LAK on r²SCAN geometries predicts that a Ga atom (bonded to 5 O; 3.92 Å from the defect) at an O vacancy (charge 0; the missing O was bonded to 3 Ga; nearest metals Ga at 1.5 Å, Ga at 1.6 Å, Ga at 2.3 Å, In at 3.1 Å and Ga at 3.4 Å) in amorphous In-Ga oxide (In:Ga = 1:5) (remark: such values missed their lab check; a learned potential made the glass) has a ⁷¹Ga quadrupole coupling constant (C_Q) of -15.5 MHz. hybrid DFT (HSE06) gives substitutional Ti–Se vacancy complex, with Ti at the W site, in freestanding monolayer 2H-WSe2 (remark: such values missed their lab check) a charge-state transition level (2−/−) referenced to the VBM of 1.60 eV, a charge-state transition level (2−/−) under the CBM of 0.48 eV and a (-1/-2) charge transition level relative to the vacuum level of -3.88 eV. scalar-relativistic CCSD(T) predicts that an isolated pair of neutral Kr and Ba atoms (lowest electronic state found, relative to the separate atoms) (remark: not checked against measurements) has a potential energy of interaction with the atoms 2.6 Å apart of 1.539 eV, a potential energy of interaction with the atoms 2.8 Å apart of 0.835 eV, a potential energy of interaction with the atoms 3 Å apart of 0.480 eV, a potential energy of interaction with the atoms 3.25 Å apart of 0.269 eV, a potential energy of interaction with the atoms 3.5 Å apart of 0.168 eV and a potential energy of interaction with the atoms 3.75 Å apart of 0.109 eV. DFT (r2SCAN) gives a regular Si-O bond near the interface of amorphous HfO2 on amorphous SiO2 (1.3 Å into the amorphous SiO2 from interface 1, total charge 0, reaction: Si-O + HF → Si-F + H-O) (remark: one path at one site in one model; an end point may not be fully relaxed; the path dips below its start; not checked against measurements) an IS energy referenced to the separated reactants, neutral site and gas-phase HF of -0.09 eV. r²SCAN+rVV10 gives a gain peak (mostly the symmetric N-H stretch of NH2 bonded to Si) in the infrared difference spectrum (after less before, reacting groups only, field normal to the surface, 20 cm-1 line width) of the step N-H* + MoO2Cl2 → N-MoO2Cl* + HCl on Si(100)-(2×1), with one NH2 and one H on each dimer, and every NH2 on the same side of the row (1.2 nm² cell) (remark: the product may have lower forms) a harmonic frequency of 3455 cm^-1. LAK on r²SCAN geometries gives an O atom (bonded to 1 In and 2 Ga; to 1 In, 2 Ga and 1 Zn without the defect; 2.64 Å from the defect) at interstitial H (charge -1; as H on metal; nearest metals Ga at 1.7 Å, Zn at 1.7 Å, In at 3.0 Å, Ga at 3.0 Å and In at 3.2 Å) in amorphous phase of In-Ga-Zn-O with 2:2:1 cation stoichiometry (remark: such values missed their lab check; a learned potential made the glass; usually not the lowest form at this charge; includes a lasting rearrangement of the glass) a ¹⁷O quadrupole coupling C_Q (eQV_zz/h) of 4.61 MHz. optB88-vdW//rev-vdW-DF2 gives the reaction Ru(C2H5)Cp(CO)2* → Ru(C2H4)Cp(CO)2* + H* on Ru(0001) precovered with 10.1 O per nm² (A = 1.59 nm²) (remark: the same calculation in rev-vdW-DF2 missed its lab check on clean surfaces' barriers; any barrier to entering the layer is left out) an apparent activation energy relative to the gas-phase reactant of -0.54 eV. harmonic transition-state theory on RPBE//rev-vdW-DF2 predicts that the surface step SiHOC(CH3)(CHC(CH3)(O))* → SiOC(CH3)(CHC(CH3)(O))* + H* on the Rh(211) surface (remark: a bond is so stretched that an adsorbate may be little more than its pieces) has a decadic logarithm of the forward rate coefficient in s⁻¹ at 200 °C of 12.8, a decadic logarithm of the forward rate coefficient in s⁻¹ at 300 °C of 12.8 and a decadic logarithm of the forward rate coefficient in s⁻¹ at 400 °C of 12.8. r²SCAN+rVV10 with HSE06 band edges gives a substitutional Br impurity at the S site (BrS) in 2H-tungsten disulfide (μi = μi(pure element) for every species) (remark: not checked against measurements) a defect formation enthalpy with the Fermi energy at midgap of 1.93 eV and an equilibrium charge state for a mid-gap Fermi level of 1 e. PBEsol on r²SCAN geometries gives La_Mo at the unstable stacking fault along the 1/2[11-1] slip path on (112) in molybdenum (Im-3m, cubic) (remark: not checked against measurements) an E_seg at the site nearest the fault plane, negative for binding of -1.375 eV. HSE06 ΔSCF on r²SCAN geometries predicts that a Zn atom (neighbours O at 1.90, 1.95, 2.06 and 2.08 Å; nearest metal Ga at 2.73 Å) in amorphous In-Ga-Zn oxide (In:Ga:Zn = 1:2:1) (defect-free, quenched sample 4) (remark: not checked against measurements; a learned potential made the glass) has a Zn 2p chemical shift in binding energy, referenced to the average of all Zn sites in the defect-free film of 0.17 eV. r²SCAN+rVV10 gives the anatase polymorph of TiO2 with 1 Y and 1 Ta incorporated substitutionally at Ti sites for every 16 formula units (most stable configuration found, fully relaxed cell, P1 symmetry) (remark: not checked against measurements) an O weight at the valence band maximum (VBM) of 0.96 and a fraction of Ti character at the bottom of the conduction band of 0.95. CCSD(T) with measured sublimation enthalpies and rev-vdW-DF2's formation energy of the solid gives the reaction NbH3Cp2(g) + 4/3 Si3H8(g) → NbSi2(s) + 2 cyclo[CH(SiH3)CHCHCHCH](g) + 23/6 H2(g) a ΔrH(298 K) of -1.42 eV. HSE06 on r²SCAN+rVV10 geometries predicts that a polar o-phase (Pca21) ZrO2 (011) film with 8 layers of metal ions and vacuum on both sides (polarized along c, with F⁻ and H⁺ adsorbed on the positive and negative surfaces respectively, each at a coverage of 1 per 38 Å²) (remark: not checked against measurements) has a specific surface energy (mean of both faces, relative to the crystal and free HF at 0 K) of 0.92 J/m^2, an E − E_ref (ref.: bulk monoclinic P21/c with isolated HF at 0 K) of 333.6 meV per cation and a parent-crystal ΔE vs. bulk monoclinic (P21/c) of 62.7 meV per cation. r²SCAN + Landauer transport gives cobalt replacing aluminum at a Σ5 (310)[001] symmetrical tilt boundary in CsCl-structured NiAl (boundary loaded with 1.29 solute atoms per nm²) (remark: this method missed its lab check on pure metals' clean boundaries; the functionals differ widely on the added resistance; what a magnetic solute adds depends strongly on the functional; may not be converged) a spin-up resistance-area product of 1.11 fΩ m² and an AR_↓ of 1.17 fΩ m². r²SCAN molecular dynamics gives one impact of a neutral 48 eV Ar atom on graphite(0001) surface (incident along the normal, on a line that passes 0.08 Å from C at the top and 1.36 Å from C at the top, slab at 0 K, at the moment of the greatest force on the projectile) (remark: one trajectory, not a mean) a force felt by the impacting particle of 50.9 eV/Å, a d(projectile–nearest C) of 1.27 Å, a height of the topmost host atom minus that of the projectile of -0.98 Å and a projectile kinetic energy of 18.36 eV. r²SCAN with HSE06 band edges gives a substitutional P impurity at the N site (PN) in beta-silicon nitride (P6_3/m, hexagonal) (6h site, CN = 3 (Si), d_avg = 1.74 Å) (remark: a charge may not be stable; a further charge may be stable; the carriers may be the host's own) a highest thermodynamically stable charge state of 2 e. DFT (r2SCAN) predicts that the N_O defect in amorphous In2O3 (charge +1, as N bonded to an O, with O bonded to In at 2.18 Å, In at 2.23 Å, In at 2.59 Å, and N bonded to In at 2.08 Å, In at 2.13 Å, In at 2.33 Å) (remark: a learned potential made the glass) has a length of the O–N bond of 1.525 Å, a largest harmonic vibrational wavenumber with only the defect atoms free to move of 755 cm^-1, a Bader charge of that O of -0.86 e and a Bader charge of that N of -0.91 e. ωB97M-V without VV10//ωB97X-D3(BJ) predicts that gaseous InEt2(hmds) (name: (bis(trimethylsilyl)amido)diethylindium (INCA-1)) (remark: not checked against measurements) has a rotationally averaged electronic polarisability in the static limit of 31.5 Å3. CCSD(T)//ωB97X-D3(BJ) gives the gas-phase dissociative electron attachment e⁻ + Ir(CO)(PF3) → Ir(CO)⁻ + PF3 (remark: not checked against measurements; includes a large, rough spin-orbit shift) a thermodynamic energy threshold E_thr at 0 K of 0.39 eV. DFT (r2SCAN) gives a substitutional F impurity at the O site (FO) in ordered Hf0.5Zr0.5O2 (Pc, monoclinic) (atomically ordered alloy, global-minimum geometry for each charge state q) (remark: not checked against measurements) a lowest diagonal component of the elastic dipole tensor in its principal axes, for charge state +1 and a Fermi level at the valence band edge (positive if it swells the crystal) of -2.9 eV, an intermediate principal value of the elastic dipole tensor (positive = expansive) for charge state +1, Fermi level at the VBM of 1.4 eV and a highest principal component of the elastic dipole tensor, P_max (charge state +1, Fermi level at the valence band maximum, positive for expansion of the host) of 3.3 eV. r²SCAN+rVV10 gives one HF molecule in hydrogenated a-SiCN containing 39 atom % H (Si36N22C28H54 supercell) (lowest-energy interstitial site of one cell, centre 1.75 Å from the nearest pristine host atom, shortest contact with the host H···N 1.49 Å, static configuration) (remark: the glass is a bond-switching model; for the intact gas, which may also react with the glass) an overall charge on the molecule by Bader partitioning of -0.11 e, a molecular bond length d of 1.020 Å, a greatest distance moved by any atom of the glass of 0.13 Å and a strain energy E_strain of the host glass of 0.10 eV. rev-vdW-DF2 gives the reaction SiH3SiHSiH3* → SiH3SiH* + SiH3* on Mo/Si-terminated tetragonal MoSi2(110) a Si–Si distance at the transition state (breaking bond) of 3.32 Å, a magnitude of the TS imaginary frequency with the slab atoms held fixed of 162 cm^-1, a net atomic Bader charges summed over the adsorbate in the transition state of -0.45 e and a zero-point energy contribution to the forward activation barrier of -0.04 eV. ωB97M-V/SMD//B3LYP-D4 with 12 explicit outer waters and a learned potential's vibrations predicts that the aqueous conversion of [Pb(C2H7NO)(H2O)3]²⁺ (square pyramidal, singlet, ligand bound by 1 alcohol OH and 1 amine N, protonated at coordinated alcohol O) to [Pb(C2H7NO)(H2O)4]²⁺ (pentagonal pyramidal, singlet, ligand bound by 1 alcohol OH and 1 amine N, protonated at coordinated alcohol O) (balanced by liquid water; ligand, in any protonation state: ethanolamine) (remark: not checked against measurements; unsure by about 10 kJ/mol; a structure keeps a stray imaginary mode) has a standard-state Gibbs free energy change (25 °C) of 11.0 kJ/mol.